First-principles data

N3 Nb2 Ti1 (space group P-6m2) was studied in r²SCAN, where its phonon-limited resistivity at 300 K equals 57.6 μΩ cm.
Within r²SCAN, Ru1 Ta1 Ti1 W1 (space group F-43m) is found to have a phonon-limited resistivity at 300 K of 10.4 μΩ cm.